## TiO2 (112) (I41/amd) with a PtIn2 (111) (Fm-3m) overlayer
r2SCAN+rVV10 with HSE06 band edges results
remark: this method failed a lab check: a barrier's change between two metals on one substrate
n-type Schottky barrier height: 0.203 eV
p-type Schottky barrier height: 3.39 eV

## interface between HfB2 and InGaAs2 (001)
r2SCAN with HSE06 band edges results
remark: this method failed a lab check: a barrier's change between two contacts on one III–V crystal; this method failed a lab check: a barrier's change between two nitrides or other such compounds on Si or Ge
n-type Schottky barrier height: -0.0525 eV
p-type Schottky barrier height: 0.571 eV

## Pm-3m MgAu(110) on Cmcm NaAlF4(010)
r2SCAN+rVV10 with HSE06 band edges results
remark: this method failed a lab check: a barrier's change between two metals on one substrate
n-type Schottky barrier height: 2.06 eV
p-type Schottky barrier height: 7.23 eV

## Bi2TeO5 (100) (Aem2) with a Pd (100) (Fm-3m) overlayer
r2SCAN+rVV10 with HSE06 band edges results
remark: this method failed a lab check: a barrier's change between two metals on one substrate
n-type Schottky barrier height: 1.45 eV
p-type Schottky barrier height: 1.63 eV

## interface between PtGe and ZnS (110)
r2SCAN with HSE06 band edges results
remark: this method failed a lab check: a barrier's change between two contacts on one III–V crystal; this method failed a lab check: a barrier's change between two nitrides or other such compounds on Si or Ge
n-type Schottky barrier height: 1.57 eV
p-type Schottky barrier height: 1.78 eV

## single-layer GaTe/TiS2 interface
r2SCAN+rVV10 with HSE06 band edges results
remark: this method failed a lab check: a barrier's change between two contacts, against spectra
n-type Schottky barrier height: 1.78 eV
p-type Schottky barrier height: 0.344 eV

## CaTe (100) (Fm-3m) with a ZrN (100) (Fm-3m) overlayer
r2SCAN+rVV10 with HSE06 band edges results
remark: this method failed a lab check: a barrier's change between two metals on one substrate
n-type Schottky barrier height: 0.0409 eV
p-type Schottky barrier height: 1.98 eV

## HfPdSn (110) (F-43m) with a TiRu (110) (Pm-3m) overlayer
r2SCAN+rVV10 with HSE06 band edges results
remark: this method failed a lab check: a barrier's change between two metals on one substrate
n-type Schottky barrier height: 0.318 eV
p-type Schottky barrier height: 0.263 eV

## Sm2O2Te (101) (I4/mmm) with a Hf (10-10) (P63/mmc) overlayer
r2SCAN+rVV10 with HSE06 band edges results
remark: this method failed a lab check: a barrier's change between two metals on one substrate; 4f levels left out
n-type Schottky barrier height: 0.287 eV
p-type Schottky barrier height: 1.74 eV

## interface between Pd and InP (001)
r2SCAN with HSE06 band edges results
remark: this method failed a lab check: a barrier's change between two contacts on one III–V crystal; this method failed a lab check: a barrier's change between two nitrides or other such compounds on Si or Ge
n-type Schottky barrier height: 0.338 eV
p-type Schottky barrier height: 0.998 eV
experimental value: Pd on InP: Schottky barrier for electrons = 0.41 eV (single crystal, (110) face, n-type, clean UHV-cleaved surface, I-V), Schottky barrier for holes = 0.895 eV (p-type, C-V)

## C49-TiSi2 on Ge(110)
r2SCAN with HSE06 band edges results
n-type Schottky barrier height: 0.556 eV
p-type Schottky barrier height: 0.0967 eV

## MoS2 (0001) (R3m) with a Sb2Te (0001) (P-3m1) overlayer
r2SCAN+rVV10 with HSE06 band edges results
remark: this method failed a lab check: a barrier's change between two metals on one substrate
n-type Schottky barrier height: 0.303 eV
p-type Schottky barrier height: 1.11 eV